DFT results

Formula & Space group & Theory & Frequency of the lowest Γ-point optical mode (negative values denote imaginary frequencies) [1/cm] \\
\hline
Cd$_{2}$Ge$_{2}$P$_{3}$Sb & C2, monoclinic & DFT-r2SCAN & 54.08 \\